| Formula | Space group | Case | Method | Remark | Result |
|---|---|---|---|---|---|
| a-In-Ga-O (cation ratio In:Ga = 1:2) | - | Ga atom (bonded to 4 O and 1 H; to 5 O without the defect; 1.74 Å from the defect) at an O vacancy holding one H (charge +1; as H on metal; the missing O was bonded to 3 Ga; nearest metals Ga at 1.7 Å, Ga at 1.9 Å, Ga at 2.2 Å, In at 3.2 Å and Ga at 3.7 Å) | HSE06 on r2SCAN geometries | such values missed their lab check; a learned potential made the glass; includes a lasting rearrangement of the glass; the sign means little, as η is near 1 | quadrupole coupling C_Q of ⁷¹Ga 15.7 MHz |
| low-cristobalite SiO2(101) (single-silanol coverage: 4.9 nm⁻²) | - | band of the bend of OH bonded to Si (mixed with the Si-O stretch of OH bonded to Si; motion of the slab's own bonds; the lower in wavenumber of 2 such; one mode per cell) at the reacting site before the step O-SiMe3* + Al2Me6 → O-Al2Me5* + SiMe4 (earlier: SiMe3(NMe2) binds at O-H and loses NMe2 as HNMe2), computational cell 1.6 nm² in area | PBEsol | such values missed their lab check in r2SCAN+rVV10 | harmonic wavenumber 875 cm-1 |
| the gas-phase dissociative ionization e⁻ + Sc(iPr)Cl2 → ScCl2 + iPr⁺ + 2 e⁻ | - | - | CCSD(T)//ωB97X-D3(BJ) | not checked against measurements | thermochemical threshold energy at 0 K 10.50 eV |
| hafnon (HfSiO4) | - | Al atom occupying a Si lattice site next to a vacant O site, charge 0, spin 1/2, about Cs symmetry, nucleus: O with 1 Al at 1.72 Å and 2 Hf at 2.11 to 2.13 Å, 1.72 Å from the atom with the most spin | DD-PBE0 on HSE06 geometries | - | isotropic ¹⁷O hyperfine coupling a -35.5 MHz; axial ¹⁷O hyperfine coupling b (A∥ = a + 2b) -8.26 MHz; net spin on the atom (in its Voronoi cell) 0.055 electrons |
| MoN | Pnma | Rh atom occupying a Mo lattice site, chemical potentials bounded by the elemental phases or spontaneous vacancy formation, competing compounds not considered | PBEsol on r2SCAN geometries | not checked against measurements; the perfect host can distort, which makes this less sure | solution energy (Mo-rich, Rh from bulk Rh) 2.38 eV; solution energy (N-rich, Rh from bulk Rh) 1.31 eV |
| Nb_3 on single-layer MoSe2 | - | most stable configuration found, no reaction with the surface | PBEsol | the same calculation in r2SCAN+rVV10 missed its lab check; rests on an intact structure that is metastable against reacting with the surface; the program warned about an electronic state | energy to detach one atom as an isolated adatom 3.50 eV |
| an O vacancy near the interface of Al2O3 on Al0.25Ga0.75N(0001) | - | 4.7 Å into the amorphous Al2O3 from interface 2, the N face, (000-1), of Al0.25Ga0.75N against Al2O3, total charge +1, reaction: H in the O vacancy → the vacancy + H on a nearby anion | HSE06 + transition-state theory with a kT/h prefactor | one path at one site in one model; not checked against measurements | log10 of the zero-point-corrected forward rate per second (at 125 °C) -26.3; log10 of the zero-point-corrected forward rate per second (at 400 °C) -10.0; log10 of the zero-point-corrected reverse rate per second (at 125 °C) 10.4; log10 of the zero-point-corrected reverse rate per second (at 400 °C) 11.7 |
| Cu substituting for Si at the Σ5 (210)[001] symmetric tilt grain boundary in fluorite NiSi2 | - | substituting for Si 1.9 Å from the boundary plane, one solute atom per 1.30 nm² | r2SCAN | not checked against measurements | segregation energy from a substitutional site in bulk NiSi2 (negative if bound) 0.32 eV |
| unmodified aluminum (111) | - | ordered monolayer of the carboxylic acid C8H8O2 (R-COOH → RCOO* + ½ H2, R = benzyl), packing density 3.63 molecules/nm², 1 per supercell | r2SCAN+rVV10 on rev-vdW-DF2 geometries | this kind of calculation missed its lab check; such changes were mostly too negative; a thicker slab binds a little more weakly | change in work function on coating -1.40 eV |
| dissociation of adsorbed N2H4 into adsorbed NH2NH and H on the Rh(111) surface precovered with 1.9 MeCp ligands per nm² | - | slab area 1.57 × 10⁻¹⁴ cm² per cell | rev-vdW-DF2 | this method missed its lab check on clean surfaces' barriers; the clean surface's cell may differ in width | energy of the transition state less that on the clean surface, both relative to the gas 0.30 eV |
| a-In-Ga-O (cation ratio In:Ga = 1:5) | - | O atom (bonded to 3 Ga at 1.83 to 1.91 Å) (the higher in coupling of 2 such), pristine structure from quench run 7 | HSE06 on r2SCAN geometries | such values missed their lab check; a learned potential made the glass | quadrupole coupling C_Q of ¹⁷O 5.39 MHz |
| zinc blende GaSb | - | Si atom occupying a Sb lattice site next to a Te atom occupying a Sb lattice site, most stable configuration of each charge state | DD-r2SCAN | not checked against measurements | lowest principal value of the elastic dipole (positive if it expands the crystal) (charge 0) -4.0 eV; middle principal value of the elastic dipole (positive if it expands the crystal) (charge 0) -4.0 eV; highest principal value of the elastic dipole (positive if it expands the crystal) (charge 0) -3.7 eV |
| amorphous In-Ga oxide (In:Ga = 1:1) | - | In atom (bonded to 5 O; to 6 O without the defect; 3.85 Å from the defect) at an O vacancy (charge +2; the missing O was bonded to 3 In and 1 Ga; nearest metals In at 2.3 Å, Ga at 2.4 Å, In at 2.6 Å, In at 2.8 Å and In at 3.8 Å) | r2SCAN | not checked against measurements; a learned potential made the glass; without the cell's charged background, about 0.2 eV higher per unit of positive charge; with the core hole its sign may differ | initial-state In 1s binding-energy shift (relative to its element's mean in the defect-free film) 0.31 eV; initial-state In 1s binding-energy shift (relative to the same atom without the defect) 0.10 eV |
| β-Ga2O3 | C2/m | Be atom occupying a Ga lattice site next to a Zr atom occupying a Ga lattice site, most stable configuration of each charge state | HSE06 | not checked against measurements | change in formation energy at a hydrostatic volume change of -1.5% (charge 0) -17 meV; change in formation energy at a hydrostatic volume change of +1.5% (charge 0) 12 meV; change in formation energy at -2% biaxial strain in the (001) plane (charge 0) 1 meV; change in formation energy at +2% biaxial strain in the (001) plane (charge 0) -9 meV; change in formation energy at -1% strain under uniaxial stress along [100] (charge 0) 6 meV; change in formation energy at +1% strain under uniaxial stress along [100] (charge 0) -5 meV |
| cristobalite-like GeSe2 | I-42d | Pd interstitial defect | HSE06 | a lower state may be missing; a further charge may be stable; this method missed its lab check | highest stable charge 1 e; lowest stable charge 0.00 e |
| second TS of Si-N bond scission by the HF2⁻ ion in aqueous solution (Si(OH)3-NH2 cluster model of silicon nitride) | - | 1 further explicit water, etchant at 1 mol/L, associative path; at this point: 2 H transfers | B3LYP-D4/C-PCM | - | Si-N distance (bond to the leaving group) 1.802 Å; magnitude of the imaginary frequency 897 cm-1 |
| amorphous oxide with a metal composition of In:Ga:Zn = 1:4:1 | - | O atom (bonded to 1 In and 2 Ga; 2.50 Å from the defect) at interstitial H (charge -1; as H on metal; nearest metals Ga at 1.5 Å, Ga at 2.6 Å, Ga at 2.6 Å, In at 2.9 Å and Zn at 3.2 Å) | LAK on r2SCAN geometries | such values missed their lab check; a learned potential made the glass; usually not the lowest form at this charge; includes a lasting rearrangement of the glass | quadrupole coupling C_Q of ¹⁷O 5.21 MHz |
| β-Si3N4(10-10) slab capped with 4.5 NH2/nm² and 4.5 NH/nm² | - | etch step (*N)2Si(OH)2 + H2O(g) → (*N)Si(OH)3 + *NH (H2O breaking the Si-N back bond, with a neighbouring group of the surface as the proton's relay; once the site has reacted with 1 H2O), simulation box with 1.32 nm² in-plane area | RPBE//r2SCAN+rVV10 | not checked against measurements | adsorption energy before reaction (negative if bound) -0.26 eV; reaction energy (from the separated reactants to the product) 0.18 eV; reaction energy (from the separated reactants to the product, at the best site found) -0.02 eV |
| monoclinic HfO2 | - | Si atom occupying a Hf lattice site next to a Si atom occupying a Hf lattice site, charge +1, spin 1/2, about C1 symmetry, nucleus: O with 3 Hf at 2.06 to 2.18 Å, 2.56 Å from the atom with the most spin | HSE06 | - | principal ¹⁷O hyperfine value (smallest in size) -2.69 MHz; principal ¹⁷O hyperfine value (middle in size) -2.77 MHz; principal ¹⁷O hyperfine value (largest in size) -9.78 MHz; core-polarization part of the isotropic ¹⁷O hyperfine coupling 1.70 MHz |
| zinc blende GaP | - | Co atom occupying a Ga lattice site, μ_tot(q = 0) = 2 μB, μ_tot(q = -1) = 3 μB | HSE06 | depends on the cell's size | mass-weighted displacement ΔQ between the charge states (0/-1) 0.83 amu^½ Å; largest displacement of an atom between the charge states (0/-1) 0.03 Å |
| dimerized diamond(100)-(2×1) surface with a full monolayer of H, one per dimer atom | - | etch step (*C)2(*CH)CH → the surface without it + CH2(g) (CH2 leaving, with its neighbour's H), periodic surface cell, 1.01 nm² in area | RPBE//r2SCAN+rVV10 | r2SCAN+rVV10 missed its lab check on desorption; for the first to leave a perfect terrace; its electronic state is in doubt; other bonds change too | reaction energy (to the separated products) 9.73 eV |
| TiF4(ads) → TiF3(ads) + F(ads) on Al3Ti(110) (Al termination, H precoverage 17.1 nm⁻²) | - | slab area 1.4 × 10⁻¹⁴ cm² per cell | harmonic transition-state theory on optB88-vdW//rev-vdW-DF2 | the same calculation in rev-vdW-DF2 missed its lab check on clean surfaces' barriers; the layer rearranges into a higher form than its reference, and a lower one may exist; the search may have missed a lower arrangement of the layer; may be too fast, as any rise to the separated fragments isn't counted | log10 of the forward rate constant in s⁻¹ (200 °C) 6.4; log10 of the forward rate constant in s⁻¹ (300 °C) 7.2; log10 of the forward rate constant in s⁻¹ (400 °C) 7.8; log10 of the reaction probability per collision from the gas (300 °C, if the layer doesn't block it) -0.1 |
| BN | F-43m | Si atom occupying a B lattice site next to a vacant B site, charge 0, spin 1, about Cs symmetry, nucleus: B with 4 N at 1.52 to 1.58 Å, 1.52 Å from the atom with the most spin | DD-PBE0 on HSE06 geometries | - | isotropic ¹¹B hyperfine coupling a -9.76 MHz; axial ¹¹B hyperfine coupling b (A∥ = a + 2b) 1.41 MHz; quadrupole coupling eQVzz/h of ¹¹B 0.35 MHz; net spin on the atom (in its Voronoi cell) -0.007 electrons |
| a-Ga-Zn-O (cation ratio Ga:Zn = 1:5) | - | O atom (of a hydroxyl; neighbours Zn at 1.94 Å (which has 4 O), Zn at 2.05 Å (4 O), Zn at 2.07 Å (4 O); H at 1.003 Å; 1.0 Å from the defect) at interstitial H (charge +1; as a hydroxyl; nearest metals Zn at 2.4 Å, Zn at 2.4 Å, Zn at 2.6 Å, Zn at 2.8 Å and Zn at 2.8 Å) | r2SCAN with a full core hole | such values missed their lab check; a learned potential made the glass; includes a lasting rearrangement of the glass | shift of the onset of the O K-edge absorption (relative to the same atom without the defect) 1.82 eV; shift of the centroid of the O K-edge absorption (relative to the same atom without the defect) 0.91 eV |
| reaction Ir(CH2CHCHCH2)(Cp)* → Ir(CH2CHCCH2)(Cp)* + H* on Ir(111) precovered with 5.6 NH per nm² | - | slab area 1.61 × 10⁻¹⁴ cm² per cell | r2SCAN+rVV10//rev-vdW-DF2 | the same calculation in rev-vdW-DF2 missed its lab check on clean surfaces' barriers; the layer has a lower arrangement that the search missed; counts from the reactant's rearranged layer; the top may be too high, as its layer is in a higher form than the reactant's; the search may have missed a lower arrangement of the layer; it binds differently on the clean surface | energy of the transition state less that on the clean surface, both relative to the gas 0.93 eV |
| a-In-Zn-O (cation ratio In:Zn = 2:1) | - | O atom (bonded to 2 In and 2 Zn; 4.00 Å from the defect) at an O vacancy (charge 0; the missing O was bonded to 1 In and 2 Zn; nearest metals Zn at 1.7 Å, In at 1.8 Å, Zn at 2.4 Å, In at 3.5 Å and In at 3.5 Å) | LAK on r2SCAN geometries | such values missed their lab check; a learned potential made the glass; includes a lasting rearrangement of the glass | quadrupole coupling C_Q of ¹⁷O -1.85 MHz |
| alpha-GaN | - | Mn atom occupying a Ga lattice site next to a F interstitial defect, charge +2, spin 1/2, about Cs symmetry, nucleus: Ga with 4 N at 1.93 to 2.00 Å, 3.21 Å from the atom with the most spin, mean of 2 alike | DD-PBE0 on HSE06 geometries | may be spin-contaminated | quadrupole coupling eQVzz/h of ⁶⁹Ga 19.6 MHz; net spin on the atom (in its Voronoi cell) 0.004 electrons |
| beta-MoSi2 | - | P interstitial defect | DD-RSH-CAM | an unsure finite-size correction; a lower state may be missing; a charge may not be stable; this method missed its lab check | transition level above valence band (+1/-1) 0.04 eV; transition level below conduction band (+1/-1) 0.32 eV |
| luzonite Ga3AlAs4 | P-43m | Fe on Al's site, an ordered alloy | HSE06 | less sure for a partly filled d or f shell; this method missed its lab check | transition level above valence band (0/-1) 0.48 eV; transition level below conduction band (0/-1) 1.19 eV |
| layered hexagonal (held flat) AlN with Y on 33.3% of the cation sites | - | clamped to the wurtzite phase's (0001) plane at +1% biaxial strain, one quasi-random Al32Y16N48 cell | HSE06 on r2SCAN+rVV10 geometries | this method missed its lab check | calculated band gap (counting any defect levels) 2.60 eV |
| (0001)-oriented α-Al2O3 with its surface hydroxylated to 15.3 bridging OH per nm² | - | surface O atom (bonded to H and 2 Al, and to W of the adsorbate; 0.1 Å above the adsorbate-free surface's top heavy atom) beside the adsorbed product of the step O-H* + O-WCl4* → (O)2WCl3* + HCl (earlier: WCl5 binds at O-H and loses Cl as HCl), adsorbate coverage of 0.73 per nm² | r2SCAN+rVV10 | the product may have lower forms | bond length O-H 0.97 Å; shortest bond length O-Al 1.90 Å; longest bond length O-Al 2.11 Å; bond length O-W (to the adsorbate) 2.19 Å |
| I41/amd TiO2 (anatase) as a freestanding (101) slab 6 cation layers thick | - | dopants in the second cation layer: 1 Si for Ti in a bare 2×1 cell of 39 Å² | one-shot HSE06 on r2SCAN+rVV10 orbitals and geometries | not checked against measurements; the k-mesh can miss a band edge | ionisation energy (face near the dopants) 8.37 eV; ionisation energy (far face) 8.38 eV |